First-principles data

Within r²SCAN, Y2Ir5B4 (space group Fmmm) is found to have a formation energy from the elements of -0.83 eV atom⁻¹. Ba2SrGe6 (space group Immm) was studied in r²SCAN, where its mean Bader atomic volume of barium equals 30.3 Å^3, its mean Bader atomic volume of strontium equals 20.6 Å^3 and its mean Bader atomic volume of germanium equals 32.4 Å^3. Within r²SCAN+U, Ra2MnThO6 (space group Fm-3m) is found to have a volume of 15.3 Å³/atom. Within r²SCAN+rVV10, TlAg3HfS4 (space group P-43m) is found to have an unsigned quadrupole coupling constant (QCC) of S of 7.31 MHz and a highest NQR transition frequency for S of 3.66 MHz. Rb3Pb2Br5Cl2 (space group I4/mmm) was studied in r²SCAN shifted to the HSE06 gap + SOC, where its refractive index perpendicular to the c axis at 589 nm equals 2.23 and its index of refraction for c-polarized light (589 nm) equals 2.00. Within r²SCAN+rVV10 shifted to the HSE06 gap, K3YPu2S6 (space group C2/m) is found to have a computed absorption onset relative to the band gap of 0.05 eV, a threshold energy for direct absorption of 10 per micrometer of 3.42 eV, a direct contribution to the absorption coefficient at 589 nm of 0.00 per μm and a η_max of an ideal 0.5 μm thick solar cell (direct transitions only) of 8.0 %. Within r²SCAN, Mg3Au4Zn4 (space group Immm) is found to have an interband contribution to ε_2 at 3 eV of 6.0 and an interband contribution to ε_2 at 5 eV of 3.0. Within r²SCAN, SrLa2ThN4 (space group Fmm2) is found to have an effective mass of electrons along the crystallographic c axis of 0.81 m₀, a m_e* along a of 0.82 m₀ and an effective mass of electrons along the crystallographic b axis of 1.4 m₀. MgAu4Zn2Ga (space group R-3m) was studied in r²SCAN, where its DOS at E_F with SOC equals 0.24 per eV per atom. NiGaAl4 (space group I4_1/amd) was studied in r²SCAN, where its nickel electric field gradient (V_zz) equals 0.03 ×10²¹ V/m², its gallium electric field gradient (V_zz) equals 0.72 ×10²¹ V/m², its η_Q(Ga) equals 0.00, its unsigned quadrupole coupling constant (QCC) of Ga equals 2.97 MHz, its highest NQR transition frequency for Ga equals 1.49 MHz and its aluminum electric field gradient (V_zz) equals -2.05 ×10²¹ V/m². Ca3InAs3 (space group Pnma) was studied in r²SCAN+rVV10, where its energy above hull (E_hull) equals 0.0 meV/atom, its cohesive energy E_c equals 3.83 eV atom⁻¹ and its ρ equals 4.27 g/cc. Sr2MnScSe5 (space group Cmc2_1) was studied in r²SCAN+rVV10, where its local magnetic moment on Mn equals 3.79 μB. Sr2AgBi (space group Fm-3m) was studied in r²SCAN+rVV10, where its elastic shear modulus equals 23.3 GPa, its tensile modulus equals 57.4 GPa, its Poisson coefficient equals 0.23, its ρ equals 6.44 g/cc, its bulk modulus equals 35.8 GPa and its universal anisotropic index equals 0.13. C14H8AuFeN7 (space group C2/m) was studied in r²SCAN + SOC, where its band gap E_g including spin-orbit coupling (r2SCAN) equals 1.71 eV. Within r²SCAN+U, CaCu3Cr2Sb2O12 (space group Pn-3) is found to have a local magnetic moment on Cu of -0.68 μB, a local magnetic moment on Cr of 2.41 μB and a local magnetic moment on O of -0.06 μB. Y2AuIn (space group Amm2) was studied in r²SCAN, where its density of states at the Fermi level equals 0.63 per eV per atom.